| crystal | case | method | remark | ΔG(TS6, Si–O cleavage) vs. separated reactants at 25 °C [kJ/mol] |
|---|---|---|---|---|
| aqueous SiF3-OSi(OH)3 + OH⁻ reaction (Si–O cleavage, SiO2 cluster model) | 6 added explicit waters, c(etchant) = 1 mol/L, along the associative path | PBE0-D3(BJ)/SMD//B3LYP-D4 | this method missed its lab check; no saddle was found, so a constrained structure stands in for it; in ωB97M-V/SMD it lies below a neighboring minimum, so is no barrier from that side | -40.9 |